DFT results

The reaction Zr-O + HBr → Zr-Br + H-O of one molecule with one Zr-O bond in a-ZrO2 (one typical site with d(Zr–O) = 2.18 Å, CN(attacked Zr) = 7 O, CN(leaving O) = 3 Zr, ∠Zr–O–Zr = 102° and 103° to this bond, evaluated in the reactant complex) was studied in r²SCAN+rVV10 (remark: a learned potential made the glass; other bonds change too), where its net atomic charge on the attacked Zr (Bader) equals 2.64 e, its leaving O Bader charge equals -1.29 e, its net Bader charge on the reacting molecule's Br equals -0.11 e and its Bader charge on the transferred H atom equals 0.02 e.

Within r²SCAN+rVV10, the reaction Zr-O + NH3 → Zr-NH2 + H-O of one molecule with one Zr-O bond in a-Zr2Al2O7 (reactant state with adjacent molecule, typical Zr–O bond 2.02 Å, attacked Zr with 7 O, leaving O bonded to 1 Al and 2 Zr, angles to the bond 106° and 121°) (remark: a learned potential made the glass; other bonds change too) is found to have a net atomic charge on the attacked Zr (Bader) of 2.65 e, a leaving O Bader charge of -1.40 e, a net Bader charge on the reacting molecule's N of -1.46 e and a Bader charge on the transferred H atom of 0.50 e.